Simulation summary

[GGA-PBEsol] monoclinic Na5HCl4 (C2/m) (remark: doubtful): hole effective mass m_h* harmonically averaged over directions = 4.388 m_e
[HSE06] orthorhombic NaCu3ZrSe2S2 (Cmm2): hole effective mass m_h* harmonically averaged over directions = 0.726 m_e
[HSE06] monoclinic Ag2AuGaF6 (C2/m) (remark: doubtful): hole effective mass m_h* harmonically averaged over directions = 2.582 m_e
[vdW-DF-cx] tetragonal CsRbSn4Br10 (I422): hole effective mass m_h* harmonically averaged over directions = 1.520 m_e, E_mix (ref. RbSn2Br5 and CsSn2Br5, both I4/mcm) = 0.639 meV atom⁻¹
[LDA] rhombohedral ordered GaSe0.5S0.5 (R3m), nanosheet, 1 layer: hole effective mass m_h* harmonically averaged over directions = 3.033 m_e
[r²SCAN] Lu2TaNbO8 (P2): hole effective mass m_h* harmonically averaged over directions = 1.780 m_e, E_mix (ref. LuTaO4 and LuNbO4, both P2/c) = 0.604 meV atom⁻¹
[r²SCAN] monoclinic NaSnF2Cl (P21/m) (remark: doubtful): hole effective mass m_h* harmonically averaged over directions = 1.556 m_e
[GGA-PBEsol] cubic Li2Cu6ZrTiTe8 (F-43m): hole effective mass m_h* harmonically averaged over directions = 0.419 m_e, highest zone-center phonon frequency of the computed cell = 374.9 cm⁻¹, median energy of optical excitations = 3.519 eV, E_mix (ref. LiCu3TiTe4 and LiCu3ZrTe4, both P-43m) = 0.989 meV atom⁻¹
[rVV10] triclinic NiV2F12 (P-1), nanosheet, 1 layer (remark: doubtful): hole effective mass m_h* harmonically averaged over directions = 8.022 m_e
[r²SCAN] YLu3Zn4P4O4 (Pm): hole effective mass m_h* harmonically averaged over directions = 0.362 m_e, E_mix (ref. LuZnPO and YZnPO, both R-3m) = 0.520 meV atom⁻¹
[GGA-PBEsol] cubic LiAg3ZrSe4 (P-43m): hole effective mass m_h* harmonically averaged over directions = 0.570 m_e
[GGA-PBEsol] monoclinic Sr2TeH2 (C2/m) (remark: doubtful: it relaxed to a cell whose proportions differ from the given one's by over 8%): hole effective mass m_h* harmonically averaged over directions = 0.595 m_e
[HLE17] trigonal Mg5CdSSe5 (P31m): hole effective mass m_h* harmonically averaged over directions = 0.709 m_e
[r2SCAN+D4] rhombohedral KBiSeTe (R3m) (remark: doubtful): hole effective mass m_h* harmonically averaged over directions = 1.649 m_e
[GGA-PBEsol] triclinic Zr2MoW3O16 (P1) (remark: doubtful): hole effective mass m_h* harmonically averaged over directions = 2.192 m_e
[GLLB-SC] monoclinic ordered ZnTe0.375Se0.625 (Cm): hole effective mass m_h* harmonically averaged over directions = 0.395 m_e
[r²SCAN] rhombohedral Na4AgI5 (R-3m): hole effective mass m_h* harmonically averaged over directions = 1.129 m_e
[vdW-DF-C09] monoclinic Cu2HfSe3 (P21/m), nanosheet, 1 layer: hole effective mass m_h* harmonically averaged over directions = 0.560 m_e
[r2SCAN+rVV10] Zn4TeSe3 (I4mm): hole effective mass m_h* harmonically averaged over directions = 0.386 m_e, modulus of rigidity (Hill average) = 16.71 GPa, isotropic Young's modulus in the Voigt–Reuss–Hill (VRH) scheme = 40.85 GPa, E_mix (ref. ZnTe and ZnSe, both P4/nmm) = 5.965 meV atom⁻¹, Poisson's ratio (Voigt–Reuss–Hill average) = 0.223
[MVS] orthorhombic SrAu2SnS4 (I222): hole effective mass m_h* harmonically averaged over directions = 0.446 m_e
[GGA-PBEsol] monoclinic Pb4CdSeS2Te2 (C2/m): hole effective mass m_h* harmonically averaged over directions = 0.294 m_e, E_mix (ref. Pb4CdSe3Te2 and Pb4CdS3Te2, both R-3m) = 0.478 meV atom⁻¹
[GFN1-xTB (tight binding)] BeCuAgCl4 (I-4) (remark: doubtful): hole effective mass m_h* harmonically averaged over directions = 6.737 m_e
[r²SCAN] monoclinic Tl4ZnHgSn2S8 (P2): hole effective mass m_h* harmonically averaged over directions = 0.887 m_e, E_mix (ref. Tl2HgSnS4 and Tl2ZnSnS4, both C2) = 14.00 meV atom⁻¹
[r2SCAN+D3(BJ)] monoclinic WSTe (Pm): hole effective mass m_h* harmonically averaged over directions = 1.317 m_e